First-principles data

compound & system & functional & remark & result \\
\hline
rearranged form of amorphous SiO2 with F & one impact of a neutral 25 eV Cl atom, perpendicular impact on a slab at 0 K, lateral offsets of 0.56 Å from F lying 1.4 Å below the uppermost host atom and 0.92 Å from Si lying 2.3 Å below it, depth negative above that atom & r2SCAN molecular dynamics & one trajectory, not a mean; a learned potential made the glass & change in potential energy ΔU at t = 0.8 fs -0.05 eV; change in potential energy ΔU at t = 6.2 fs -0.04 eV; change in potential energy ΔU at t = 11.6 fs 0.80 eV; change in potential energy ΔU at t = 17.3 fs 6.52 eV; change in potential energy ΔU at t = 20.3 fs 8.63 eV; change in potential energy ΔU at t = 26 fs 4.39 eV \\
adsorbate-free W(110) & recoil ejection of W from the surface, primary knock-on atom: outermost W with 10 W–W bonds to the surface, 11.18 eV along the outward normal, 0.85 nm² simulation cell, 0 K, one trajectory & r2SCAN molecular dynamics & - & change in potential energy ΔU at t = 15.94 fs 1.18 eV; change in potential energy ΔU at t = 33.28 fs 2.85 eV; change in potential energy ΔU at t = 49.12 fs 4.32 eV; change in potential energy ΔU at t = 70.85 fs 6.16 eV; change in potential energy ΔU at t = 96.8 fs 7.79 eV; change in potential energy ΔU at t = 123.11 fs 8.88 eV \\
Si(100)-(2×1), with one F on each dimer atom & one impact of a neutral 50 eV Ar atom, incident along the normal, on a line that passes 1.31 Å from Si 2.5 Å below the top and 0.63 Å from Si 3.9 Å below the top, slab at 0 K, depths below the host's highest atom, negative above it & r2SCAN molecular dynamics & one trajectory, not a mean & change in potential energy ΔU at t = 521 fs 12.35 eV \\
clean Cu(111) surface after addition of 1.5 Cl/nm² & recoil ejection of CuCl from the surface, kick along the outward normal to the group CuCl as a whole with ligands that it shared with its neighbours, which has 9 Cu-Cu and 2 Cl-Cu bonds to the surface and whose Cu lies 1.84 Å below the highest atom, 0.66 nm² cell at 0 K, one trajectory after a recoil of 4.85 eV & r2SCAN molecular dynamics & - & change in potential energy ΔU at t = 16.97 fs 0.55 eV; change in potential energy ΔU at t = 35.24 fs 1.24 eV; change in potential energy ΔU at t = 57.7 fs 2.06 eV; change in potential energy ΔU at t = 81.33 fs 2.86 eV; change in potential energy ΔU at t = 110.09 fs 3.63 eV; change in potential energy ΔU at t = 150.28 fs 4.00 eV \\
clean Si₀.₅Ge₀.₅(100) with the p(2×2) buckled-dimer reconstruction & one impact of a neutral 50 eV Ar atom, incident at 75° from the normal, on a line that passes 1.98 Å from Ge at the top and 1.95 Å from Si 0.9 Å below the top, slab at 0 K, depths below the host's highest atom, negative above it & r2SCAN molecular dynamics & one trajectory, not a mean & change in potential energy ΔU at t = 26.3 fs 1.97 eV; change in potential energy ΔU at t = 30.6 fs 0.88 eV; change in potential energy ΔU at t = 50.2 fs 4.07 eV; change in potential energy ΔU at t = 69.2 fs 1.48 eV; change in potential energy ΔU at t = 94.7 fs 1.94 eV; change in potential energy ΔU at t = 116 fs 0.98 eV \\
adsorbate-free Pt(111) & one impact of a neutral 6.8 eV Xe atom, polar angle of incidence 45°, impact parameters of 1.69 Å and 0.41 Å with respect to two first-layer Pt atoms, surface temperature 0 K, depth counted downward from the top host atom & r2SCAN molecular dynamics & one trajectory, not a mean & change in potential energy ΔU at t = 1.3 fs -0.07 eV; change in potential energy ΔU at t = 24 fs -0.10 eV; change in potential energy ΔU at t = 44.4 fs -0.11 eV; change in potential energy ΔU at t = 64.8 fs -0.01 eV; change in potential energy ΔU at t = 85.6 fs 0.66 eV; change in potential energy ΔU at t = 104 fs 2.12 eV \\
initially bare TiN(100), then modified (N replaced by O: 5.6 per nm²) & recoil ejection of O from the surface, kick along the outward normal to the O atom, which has 5 O-Ti bonds to the surface and lies 0.16 Å below the highest atom, 0.71 nm² cell at 0 K, one trajectory after a recoil of 9.549 eV & r2SCAN molecular dynamics & - & change in potential energy ΔU at t = 5.07 fs 0.50 eV; change in potential energy ΔU at t = 10.37 fs 1.71 eV; change in potential energy ΔU at t = 15.19 fs 3.08 eV; change in potential energy ΔU at t = 21.84 fs 4.86 eV; change in potential energy ΔU at t = 29.98 fs 6.32 eV; change in potential energy ΔU at t = 38.12 fs 7.23 eV \\
clean Ru(0001) surface after addition of 1.3 Cl/nm² & recoil ejection of Cl from the surface, PKA: outermost Cl with 3 Cl–Ru bonds to the surface, E_PKA = 4.048 eV, direction: outward normal, cell: 0.76 nm², temperature: 0 K, one trajectory & r2SCAN molecular dynamics & - & change in potential energy ΔU at t = 12.99 fs 0.77 eV; change in potential energy ΔU at t = 24.35 fs 1.63 eV; change in potential energy ΔU at t = 40.87 fs 2.49 eV; change in potential energy ΔU at t = 62 fs 3.07 eV; change in potential energy ΔU at t = 83.69 fs 3.33 eV \\
adsorbate-free Mo(211) & recoil ejection of Mo from the surface, primary knock-on atom: outermost Mo with 8 Mo–Mo bonds to the surface, 7.444 eV along the outward normal, 0.97 nm² simulation cell, 0 K, one trajectory & r2SCAN molecular dynamics & - & change in potential energy ΔU at t = 14.89 fs 1.33 eV; change in potential energy ΔU at t = 28.43 fs 2.69 eV; change in potential energy ΔU at t = 47.36 fs 3.96 eV; change in potential energy ΔU at t = 69.83 fs 4.99 eV; change in potential energy ΔU at t = 92.15 fs 5.70 eV; change in potential energy ΔU at t = 124.73 fs 6.26 eV \\
β-Si₃N₄(0001) with OH and NH coverages of 6.0 and 6.0 nm⁻² & recoil ejection of OH from the surface, kick along the outward normal to the group OH as a whole, which has 1 O-Si bond to the surface and whose O is outermost, 1.50 nm² cell at 0 K, one trajectory after a recoil of 7.048 eV & r2SCAN molecular dynamics & - & change in potential energy ΔU at t = 6.14 fs 1.46 eV; change in potential energy ΔU at t = 12.84 fs 3.14 eV; change in potential energy ΔU at t = 22.07 fs 4.66 eV; change in potential energy ΔU at t = 35.57 fs 5.70 eV; change in potential energy ΔU at t = 52.07 fs 6.02 eV \\
fluorinated monoclinic HfO₂(1̄11) at a coverage of 18.3 F nm⁻² & one impact of a neutral 5 eV F atom, normal incidence, impact parameters 1.14 Å to F (1.0 Å above the surface) and 1.30 Å to Hf (0.5 Å below), slab at 0 K, depth measured from the topmost host atom, positive inward & r2SCAN molecular dynamics & the total energy wasn't well conserved; one trajectory, not a mean & change in potential energy ΔU at t = 58.3 fs 1.94 eV; change in potential energy ΔU at t = 100.3 fs 2.66 eV; change in potential energy ΔU at t = 139.3 fs 2.45 eV; change in potential energy ΔU at t = 169.3 fs 1.81 eV; change in potential energy ΔU at t = 211.3 fs 1.71 eV \\
hydroxylated α-Al2O3(1-102), with 4.1 terminal OH and 4.1 bridging OH per nm² & recoil ejection of OH from the surface, kick along the outward normal to the group OH as a whole, which has 1 O-Al bond to the surface and whose O lies 0.75 Å below the highest atom, 1.22 nm² cell at 0 K, one trajectory after a recoil of 6.946 eV & r2SCAN molecular dynamics & - & change in potential energy ΔU at t = 6.26 fs 1.26 eV; change in potential energy ΔU at t = 13.44 fs 2.83 eV; change in potential energy ΔU at t = 21.89 fs 4.02 eV; change in potential energy ΔU at t = 30.89 fs 4.83 eV; change in potential energy ΔU at t = 42.89 fs 5.40 eV \\
free sheet of graphene & one impact of a neutral 25 eV Ar atom, normally incident, aimed 1.10 Å from one top-layer C atom and 1.11 Å from another, substrate temperature 0 K, depths relative to the highest substrate atom, negative above it & r2SCAN molecular dynamics & one trajectory, not a mean & change in potential energy ΔU at t = 72.3 fs 9.98 eV; change in potential energy ΔU at t = 95.7 fs 12.20 eV; change in potential energy ΔU at t = 137.3 fs 8.69 eV \\
Ge(111):H (1 H on each outermost Ge) & recoil ejection of GeH from the surface, 7.214 eV center-of-mass recoil of GeH along the outward normal, with its Ge atom 1.55 Å below the highest atom and 3 Ge-Ge bonds to the substrate, cell area 1.25 nm², T = 0 K, one trajectory & r2SCAN molecular dynamics & - & change in potential energy ΔU at t = 167.96 fs 6.28 eV \\
clean MgO(100) & recoil ejection of O from the surface, PKA: outermost O with 5 O–Mg bonds to the surface, E_PKA = 11.16 eV, direction: outward normal, cell: 1.41 nm², temperature: 0 K, one trajectory & r2SCAN molecular dynamics & - & change in potential energy ΔU at t = 4.7 fs 0.79 eV; change in potential energy ΔU at t = 9.7 fs 2.56 eV; change in potential energy ΔU at t = 14.36 fs 4.28 eV; change in potential energy ΔU at t = 20.94 fs 6.10 eV; change in potential energy ΔU at t = 29.06 fs 7.61 eV; change in potential energy ΔU at t = 37.31 fs 8.62 eV \\
adsorbate-free Re(0001) & recoil ejection of Re from the surface, primary knock-on atom: outermost Re with 9 Re–Re bonds to the surface, 11.34 eV along the outward normal, 0.79 nm² simulation cell, 0 K, one trajectory & r2SCAN molecular dynamics & - & change in potential energy ΔU at t = 15.95 fs 1.25 eV; change in potential energy ΔU at t = 33.37 fs 3.00 eV; change in potential energy ΔU at t = 49.44 fs 4.56 eV; change in potential energy ΔU at t = 71.63 fs 6.38 eV; change in potential energy ΔU at t = 98.39 fs 8.00 eV; change in potential energy ΔU at t = 125.72 fs 9.11 eV \\